Crystal & Symmetry & Functional & Pugh's ductility index (B/G) & Longitudinal wave velocity [km/s] & v$_t$ [km/s] & Average sound velocity [km/s] & Debye temperature θ$_D$ [K] & Minimum lattice thermal conductivity [W m-1 K-1] \\
\hline
C$_{10}$H$_{14}$INO$_3$ & P$\bar{1}$, no. 2 & r2SCAN+rVV10 & 2.31 & 3.11 & 1.63 & 1.82 & 256 & 0.79 \\